compound & method & breaking C-H bond distance at the TS [angstrom] & magnitude of the imaginary frequency at the transition state in the rigid-slab approximation [cm⁻¹] & q$_{ads}$(TS), net Bader charge [e] & ZPE difference between transition state and initial state [eV] \\
\hline
CH$_3$CCH$_2$(ads) → CH$_2$CCH$_2$(ads) + H(ads) on RhAl(110) with mixed Al/Rh termination & rev-vdW-DF2 & 1.61 & 769 & -0.87 & -0.13 \\
reaction Mo(C6H6)* → Mo(cyclo[CCHCHCHCHCH])* + H* on Si-terminated Mo3Si(110) & rev-vdW-DF2 & 1.77 & 844 & -0.13 & -0.19 \\